Task: estimate the PBEsol result for Sc2Ru6B (space group Fm-3m).
Answer: energy of formation -0.21 eV/atom

Task: estimate the PET-MAD-S 1.6 (machine-learned potential) result for monoclinic PbCdSn2Se2S2 (space group C2/m).
Answer: energy of formation -0.55 eV/atom

Task: estimate the PET-OMAD-S (machine-learned potential) result for hexagonal Ti4Ir3 (space group P6_3/m).
Answer: energy of formation -0.71 eV/atom

Task: estimate the r²SCAN result for monoclinic ZrNb2V3Ir2 (space group C2).
Answer: energy of formation -0.46 eV/atom

Task: estimate the r²SCAN result for orthorhombic Zr6Zn5In (space group Immm).
Answer: energy of formation -0.31 eV/atom

Q: What does MACE-MPA-0 (machine-learned potential) give for orthorhombic Ca3Zn4 (space group Immm)?
A: The energy of formation is -0.27 eV/atom.

Q: What does GAM give for Nb2N3 (space group Pnma) (remark: doubtful: it includes the strain energy of another functional's geometry)?
A: The energy of formation is -0.24 eV/atom.

Task: estimate the BEEF-vdW result for tetragonal Co4PdAl5 (space group P4/mmm) (remark: doubtful: it includes the strain energy of another functional's geometry).
Answer: energy of formation -0.63 eV/atom

Task: estimate the r²SCAN result for orthorhombic IrNi5PtAg (space group I2_12_12_1) (remark: doubtful).
Answer: energy of formation 0.09 eV/atom

Task: estimate the TM result for cubic Ni3Sb (space group Pm-3m) (remark: doubtful: it includes the strain energy of another functional's geometry).
Answer: energy of formation -0.24 eV/atom
In experiments on Ni3Sb (δ, Pmmn), the formation enthalpy is -75.3 kJ/mol.

Task: estimate the r²SCAN result for monoclinic Y6Ga2SeS11 (space group Cm).
Answer: energy of formation -2.02 eV/atom

Task: estimate the WC result for hexagonal Ba2CuZn (space group P6_3/mmc).
Answer: energy of formation -0.05 eV/atom

Q: What does r2SCAN+rVV10 give for monoclinic ScBi4SbTe9 (space group Cm) (remark: doubtful: it includes the strain energy of another functional's geometry)?
A: The energy of formation is -0.43 eV/atom.

Q: What does r2SCAN+SOC give for monoclinic PdAu2Cu2Zn2 (space group C2/m) (remark: doubtful: it includes the strain energy of another functional's geometry)?
A: The energy of formation is -0.21 eV/atom.

Q: What does WC give for tetragonal CaCu4Zn2 (space group I4/mmm) (remark: doubtful: it includes the strain energy of another functional's geometry)?
A: The energy of formation is -0.13 eV/atom.

Task: estimate the HSE06 result for cubic RuPdGaAl (space group F-43m).
Answer: energy of formation -0.80 eV/atom